formula, space group, theory, lowest optical-branch frequency at the BZ center (negative for an imaginary mode) [cm^-1]
Sb2S2Te, "R-3m, rhombohedral", rev-vdW-DF2, 40.46
SiC, "Cmmm, orthorhombic", rev-vdW-DF2, 243.8
ScAlO3, R-3c, MACE-MPA-0 (machine-learned potential), -224.8
ordered In0.5Sc0.5N, "I-42d, tetragonal", PET-MAD-S 1.6+D3(BJ) (machine-learned potential), 139.0